First-principles data

According to DFT-PBEsol, B (interstitial) at the C54-TiSi2 (101) twin GB (1.24 solute atoms per nm², with a the shortest axis and c the longest) (remark: not checked against measurements; the solute's site lies off the boundary plane) has a segregation energy from the same sort of site in bulk TiSi2 (negative if bound) (most stable site) of 0.22 eV.
According to rev-vdW-DF2, B substituting for S in free-standing monolayer 1T-HfS2 (remark: depends on the cell's size; not checked against measurements) has a formation energy when neutral (from α-B and α-S) of 5.23 eV.